Calculated properties

1. trigonal Th3O2N2F2 in P-3m1: vdW-DF3-opt2 mean atomic volume 15.6 A^3/atom
2. α-MgPd3 in I4/mmm: r2SCAN mean atomic volume 15.2 A^3/atom
3. monoclinic Co2Ni3Al4 in C2/m: r2SCAN mean atomic volume 11.7 A^3/atom
4. monoclinic MgInAlO4 in C2/m: r2SCAN+rVV10 mean atomic volume 11.0 A^3/atom